DFT results

Task: estimate the DD-PBE0 on HSE06 geometries result for a substitutional Al impurity at the Ti site in tetragonal strontium titanium trioxide (space group I4/mcm, tetragonal) (charge +1, spin 1, about C1 symmetry, nucleus: Sr with 12 O at 2.66 to 2.86 Å, 2.84 Å from the atom with the most spin) (remark: some of the distortion may be the host's own; the isotropic part lacks core polarization).
Answer: isotropic ⁸⁷Sr hyperfine coupling a 3.01 MHz and axial ⁸⁷Sr hyperfine coupling b (A∥ = a + 2b) -0.15 MHz